DFT results

Task: estimate the LDA (VWN) result for CuP2 (P21/c) (+2.4% uniaxial strain along [010]).
Answer: calculated smallest direct gap 0.770 eV

Task: estimate the DFT-PBE result for palladium (Pd) (Fm-3m, no. 225) (-2% biaxial strain in the (110) plane).
Answer: density of states within about 0.2 eV of the Fermi level 2.152 states/eV per atom, mean Fermi velocity 2.877 10⁵ m/s and mean in-plane stress, positive in tension -4.418 GPa

Q: What does DFT-PBE give for ordered Ta₀.₅Nb₀.₅N (P-6m2, no. 187) (+1% biaxial strain in the (0001) plane)?
A: The lattice constant a is 3.003 Å, the lattice constant c is 5.563 Å, the density is 11.54 g/cm³, the mean distance to the nearest neighbour is 2.221 Å, the shortest distance from Ta to its first shell of neighbours is 2.220 Å and the longest distance from Ta to its first shell of neighbours is 2.220 Å.

Q: What does Stillinger-Weber (force field) give for ordered Hg₀.₅Zn₀.₅Te (P-4m2, no. 115)?
A: The volume is 30.9 Å³/atom.